Computed values

phosphorene/SnSe2 heterobilayer
functional: r2SCAN+rVV10 with HSE06 band edges
remark: unreliable, as it has next to no gap
CBO (phosphorene − SnSe2): 1.073 eV

zirconium substitution for titanium at the Ti5Si3(10-11)/Si(001) interface, 0.56×10¹⁴ cm⁻²
functional: r2SCAN
remark: an idealized interface; this method failed its lab check
n-type SBH modulation by the interfacial dopant, relative to the undoped contact: -0.02 eV

Co (111) [Fm-3m]/Sb2Te3 (0001) [R-3m] junction
functional: r2SCAN+rVV10
d_min (film–substrate): 2.62 Å
interface dipole Δ: 0.88 eV

In (101)/monazite-structured LaPO4 (001) stack
functional: r2SCAN+rVV10 with HSE06 band edges
n-type SBH: 2.91 eV

crystalline Ni3Pt/a-Al2O3 interface
functional: r2SCAN with HSE06 band edges
remark: a learned potential made the glass; doubtful
p-type SBH: 3.422 eV

Al (001)/rock salt-structured KBr (001) stack
functional: r2SCAN+rVV10 with HSE06 band edges
n-type SBH: 2.90 eV

I4/mmm NbGa3(001) on I4/mmm Ba2ZrO4(001)
functional: r2SCAN+rVV10 with HSE06 band edges
remark: this method failed a lab check: a barrier's change between two metals on one substrate
n-type SBH: 1.77 eV
p-type SBH: 2.84 eV

Tl (0001)/fluorite-structured CaF2 (110) stack
functional: r2SCAN+rVV10
interfacial spacing d: 2.95 Å

R-3m B13C2(01-12) on P63/mcm Hf5Si3(10-10)
functional: r2SCAN+rVV10
work of separation (WoS): 4.88 J m-2
d_min (film–substrate): 2.21 Å
contact potential Vc: 1.17 eV

TiRe on AlGaSb2(001)
functional: r2SCAN with HSE06 band edges
remark: this method failed its lab check
n-type SBH: 0.58 eV
p-type SBH: 0.27 eV

AgZn/c-BN (001) Schottky junction
functional: r2SCAN with HSE06 band edges
remark: this method failed its lab check
n-type SBH: 2.58 eV
p-type SBH: 3.20 eV

CuBr (110) [F-43m]/AlInP2 (112) [P-4m2] [zincblende (110)] heterojunction, lattice match 2
functional: HSE06
remark: not checked against measurements
VBO (CuBr − AlInP2): -0.01 eV
CBO (CuBr − AlInP2): -0.01 eV

RuAl (110)/rock salt-structured KCl (110) stack
functional: r2SCAN+rVV10 with HSE06 band edges
n-type SBH: 2.40 eV

Pt5Ga3 on Ge(001)
functional: r2SCAN
specific interfacial energy: 0.40 J m-2

Nb6C5/Ge (111) Schottky junction
functional: r2SCAN
specific interfacial energy: 0.94 J m-2

V/diamond (111) Schottky junction
functional: r2SCAN with HSE06 band edges
remark: this method failed its lab check
n-type SBH: 4.37 eV
p-type SBH: 0.93 eV

CdGeAs2 (110) [I-42d]/CdSiAs2 (110) [I-42d] heterojunction, lattice match 3
functional: HSE06
remark: this method missed its lab check
VBO (CdGeAs2 − CdSiAs2): 0.27 eV
CBO (CdGeAs2 − CdSiAs2): -0.74 eV

interstitial bromine at the interface of Si0.75Ge0.25 grown on (001)-oriented silicon, 1.69×10¹⁴ cm⁻²
functional: HSE06
remark: the alloy is an ordered stand-in
energy of the interstitial configuration in the interior of silicon, measured from the primary interface site: 0.14 eV
relative energy of the interface interstitial (main interface site as zero): 0.00 eV
ΔE (interstitial in Si0.75Ge0.25 interior minus main interface site): -0.03 eV

crystalline MoZn/a-HfO2 interface, with 4.5 O/nm² at the interface
functional: r2SCAN
remark: a learned potential made the glass
vacuum WF of the gate electrode with the dielectric removed: 5.291 eV
unrelaxed work of separation: 2.673 J m-2

Lu/Cd2SeTe (110) Schottky junction
functional: r2SCAN
specific interfacial energy: -2.75 J m-2

Ni3Si on Si(001), with segregated Li
functional: r2SCAN with HSE06 band edges
remark: this method failed its lab check
n-type SBH: 0.43 eV
p-type SBH: 0.69 eV

Ge/Al0.125Ga0.875P0.8125Sb0.1875, strained to Ge (110)
functional: HSE06 + spin-orbit coupling
VBO (Ge − Al0.125Ga0.875P0.8125Sb0.1875): 0.684 eV
calculated Eg(Ge): 0.716 eV
calculated Eg(Al0.125Ga0.875P0.8125Sb0.1875): 1.688 eV

Fd-3m MgAl2O4(100) on Fm-3m Ir(100)
functional: r2SCAN+rVV10
remark: this method missed its lab check
bulk static εr of the film material along the surface normal: 7.88
bulk ε∞ of the film material along the surface normal: 2.94

ErSb (100) [Fm-3m]/InTe (100) [Fm-3m] junction
functional: r2SCAN+rVV10
work of separation (WoS): 0.98 J m-2
d_min (film–substrate): 3.04 Å
contact potential Vc: -0.33 eV